- trigonal Al3 As2 B1 P2 (P3m1): PBEsol elastic constant C13 44.48 GPa, elastic constant C33 207.1 GPa, elastic constant C44 36.82 GPa, Poisson's ratio (Hill average) 0.270, Vickers hardness (empirical estimate) 7.164 GPa, longitudinal speed of sound in a polycrystal 6.806 km/s
- Al2AsSb (R3m): PBE+D3 elastic constant C13 29.76 GPa, elastic constant C33 121.3 GPa, elastic constant C44 30.82 GPa
- tetragonal Li1 O2 Sc1 (P41212): PBEsol elastic constant C13 57.38 GPa, elastic constant C33 122.5 GPa, elastic constant C44 30.35 GPa, Poisson's ratio (Hill average) 0.369
- rhombohedral Bi1 Li1 O3 (R3c): PBEsol elastic constant C13 62.54 GPa, elastic constant C33 173.5 GPa, elastic constant C44 79.96 GPa, Poisson's ratio (Hill average) 0.221, longitudinal speed of sound in a polycrystal 4.967 km/s, transverse speed of sound in a polycrystal 2.973 km/s
- trigonal Al2 B1 Ga1 N4 (P3m1): PBEsol elastic constant C13 113.9 GPa, elastic constant C33 482.9 GPa, elastic constant C44 100.3 GPa
- hexagonal Cu1 Ta1 (P-6m2): PBE elastic constant C13 83.99 GPa, elastic constant C33 284.3 GPa, elastic constant C44 51.84 GPa
- L10 PdPt: PBEsol elastic constant C13 215.8 GPa, elastic constant C33 306.9 GPa, elastic constant C44 89.02 GPa, Poisson's ratio (Hill average) 0.370, longitudinal speed of sound in a polycrystal 4.495 km/s, transverse speed of sound in a polycrystal 2.041 km/s
- tetragonal Ge1 O6 Sn1 Ti2 (P4/mmm): PBEsol elastic constant C13 125.2 GPa, elastic constant C33 329.9 GPa, elastic constant C44 76.56 GPa
- Mg4S3Te (P3m1): PBEsol elastic constant C13 37.95 GPa, elastic constant C33 66.42 GPa, elastic constant C44 13.59 GPa, Poisson's ratio (Hill average) 0.363, longitudinal speed of sound in a polycrystal 5.120 km/s, transverse speed of sound in a polycrystal 2.372 km/s
- hexagonal Cu2 Th1 (P6/mmm): PBEsol elastic constant C13 78.97 GPa, elastic constant C33 121.9 GPa, elastic constant C44 36.39 GPa, Poisson's ratio (Hill average) 0.342, longitudinal speed of sound in a polycrystal 3.825 km/s, transverse speed of sound in a polycrystal 1.873 km/s
- tetragonal Pt1 Y2 Zn1 (P4/mmm): PBE elastic constant C13 54.30 GPa, elastic constant C33 107.9 GPa, elastic constant C44 37.51 GPa, Poisson's ratio (Hill average) 0.299, longitudinal speed of sound in a polycrystal 3.934 km/s, transverse speed of sound in a polycrystal 2.108 km/s
- HfWB (P3m1), on the lattice of HfWC: PBEsol elastic constant C13 155.7 GPa, elastic constant C33 431.7 GPa, elastic constant C44 38.81 GPa, Poisson's ratio (Hill average) 0.381, longitudinal speed of sound in a polycrystal 4.667 km/s, transverse speed of sound in a polycrystal 2.049 km/s